Simulation summary

1. gaseous VI3, name: vanadium triiodide: G0W0@ωB97X-D3(BJ)//ωB97X-D3(BJ) (remark: not checked against measurements) binding energy of occupied level 1 (counted from the highest, with levels of like energy grouped) 9.1 eV, binding energy of occupied level 2 (counted from the highest, with levels of like energy grouped) 9.6 eV, binding energy of occupied level 3 (counted from the highest, with levels of like energy grouped) 10.0 eV, binding energy of occupied level 4 (counted from the highest, with levels of like energy grouped) 10.2 eV, binding energy of occupied level 5 (counted from the highest, with levels of like energy grouped) 10.5 eV, binding energy of occupied level 6 (counted from the highest, with levels of like energy grouped) 10.6 eV